- FePd<sub>0.25</sub>Pt<sub>0.75</sub> (No. 123), random solid solution: DFT (r2SCAN) formation enthalpy -0.3 eV atom⁻¹
- hexagonal BaHgSn (10-11) (No. 194), outermost layer a half-occupied layer of Ba, subsurface Hg: DFT (r2SCAN) isotropic surface stress f (tensile positive) 0.5 N/m